Calculated properties

compound; system; method; remark; isotropic hyperfine constant a of yttrium-89 [MHz]; ⁸⁹Y uniaxial hyperfine constant (A∥ − a_iso)/2 [MHz]
cubic Y₂O₃; Al replacing Y (AlY), charge -1, spin 1/2, on the Y site with 6 O at a mean 2.28 Å, about C1 symmetry, nucleus: Y with 6 O at 2.22 to 2.47 Å, 3.77 Å from the atom with the most spin; HSE06; "hardly checked against measurements for such a metal; the orbital term is left out, and may be large; the isotropic part lacks core polarization"; -49.1; -4.29